DFT results

With rev-vdW-DF2, we obtain for an ordered monolayer of the thiol C12H23F3S (R-SH → RS* + ½ H2, R = 12,12,12-trifluorododecyl) on adsorbate-free Rh(111) surface (coverage 3.22 molecules nm⁻², 1 per surface cell) (remark: this kind of calculation missed its lab check; such tilts were far too large) a tail tilt angle θ from the surface normal of 55 degrees.